Crystal  System  Method  Remark  Decadic logarithm of the forward rate constant in 1/s, corrected for zero-point energy, at 125 °C  Decadic logarithm of the forward rate constant in 1/s, corrected for zero-point energy, at 400 °C
•Si≡O3 defect near the SiO2/Si(110) interface  4.3 Å into the amorphous SiO2 from interface 2, total charge 0, reaction: Si-H + H2O → Si-OH + H2  r2SCAN + transition-state theory with a kT/h prefactor  one path at one site in one model; may include a change elsewhere in the stack; the reactants have a lower arrangement; not checked against measurements  3.9  7.8